Q: What does PET-OMat-S (machine-learned potential) give for cubic KSc3VP4 [#215]?
A: The bulk modulus is 46 GPa.

Task: estimate the DFT (PBE) result for monoclinic KNaCo4Se4 [#12] (+1.5% biaxial strain in the (001) plane).
Answer: volume 20 Å³ per atom

Task: estimate the HSEsol result for a 2D form of AlBr3.
Answer: electron affinity 2.6 eV

Q: What does PW91 give for MnP-type FeP [#62] (+1.12% shear strain between [010] and [001]) (remark: doubtful)?
A: The density of states within about 0.2 eV of the Fermi level is 0.282 states/eV per atom.